First-principles data

At the a tunnelling model on r²SCAN (VASP, relaxed, k points: 3) level, the gallium impurity occupying germanium site 5 in plane 5, surrounded by 3 Ge and 1 Si, at an amorphous Ti0.50(Si,Ge)0.50 contact on Si0.5Ge0.5 (wide sample 3) shows a decimal logarithm of the specific contact resistivity in ohm cm² of -9.27.
According to BEEF-vdW (VASP), O2 on the oxygen-precovered (0001) surface of rhenium (3/4 monolayer, -4% strain) has an activation barrier for dissociation of O2 of 0.42 eV, an O2 dissociative chemisorption energy of -5.48 eV and a surface work function φ prior to O2 adsorption of 6.63 eV.
At the the mean of r²SCAN and BEEF-vdW level, O adsorbed on monolayer Ir on Au(111) under -1% strain shows an Ead of O at 1/4 ML coverage of -2.93 eV, an adsorption energy E_ads of the O added between 1/4 and 1/2 ML of -1.97 eV, an incremental adsorption energy of O from 1/2 to 1 ML coverage of -1.46 eV, a ΔWF at 1/4 ML coverage of -0.03 eV, an ω⊥ of adsorbed O at θ = 1/4 ML of 300 cm⁻¹ and an energy change on swapping the surface and subsurface layers under oxygen of 0.79 eV/atom.
At the r²SCAN (VASP, relaxed, force limit: 0.01) level, S for Si in plane 1 (site 1, with 2 Ti, 2 Ge and 1 Si as neighbours) at a contact of amorphous Ti0.50(Si,Ge)0.50 on Si0.5Ge0.5, sample 10 shows an energy change on segregation from the bulk of -2.74 eV, a ΦBn shift of -0.0161 eV and an added volume ΔV from the dopant of -2.81 Å3.
At the r²SCAN (VASP, relaxed) level, Sb for Si in plane 1 (site 1, with 1 Ni and 3 Si as neighbours) at a contact of amorphous Ni0.50Si0.50 on Si, sample 4 shows an energy change on segregation from the bulk of -1.05 eV, a ΦBn shift of -0.225 eV and an added volume ΔV from the dopant of 8.12 Å3.
According to r²SCAN (VASP, relaxed), substitutional Sb on Ge site 7 (1 Ti, 2 Ge and 1 Si neighbors) in plane 2 of the amorphous Ti0.50(Si,Ge)0.50/Si0.5Ge0.5 contact (wide sample 9) has an energy change on segregation from the bulk of -1.30 eV, a ΦBn shift of -0.147 eV and an added volume ΔV from the dopant of 8.18 Å3.
According to r²SCAN (VASP, relaxed), the B-doped a-Ti0.50Si0.50/Si contact (sample 14, dopant on Si site 1 in plane 5, with 4 Si neighbors) has an energy change on segregation from the bulk of -0.699 eV, a ΦBn shift of 0.855 eV and an added volume ΔV from the dopant of -12.1 Å3.
According to PET-MAD (a learned potential), the O–Si(IV)–O diffusion step for thallium at a roughened interface between Si(001) and SiO2 (around site 20, with Si–O–Si angles of 142° and 172°) has a formation energy with respect to the atom in crystalline silicon of -2.19 eV and an Em of 5.34 eV.